| Crystal | Space group | Case | Method | Work function Φ [eV] |
|---|---|---|---|---|
| trigonal Mo2Al | P-3m1, #164 | (10-11) surface, thickness t = 4.4 Å | v2-sregTM | 3.92 |
| tetragonal CaPt2GeSi | P4/nmm, #129 | (100) surface, thickness t = 12.7 Å | rev-vdW-DF2 | 4.20 |